{"compound": "Li₈ZrO₆", "space_group": "R3̄, no. 148", "method": "SevenNet-l3i5+D3(BJ) (machine-learned potential)", "average volume per atom [Å³/atom]": 8.8}
{"compound": "CoAl", "space_group": "P63/mmc", "system": "spins ferromagnetic", "method": "DFT-PBEsol", "average DOS within approximately ±0.4 eV of the Fermi level [states/eV per atom]": 0.896, "spin polarization near EF [%]": -26.62, "maximum spin magnetic moment on a single atom [μB]": 0.577}